According to r²SCAN+rVV10, a sheet of PbAt2 in R-3m (1 layer) has a cleavage energy of 0.2 J/m2.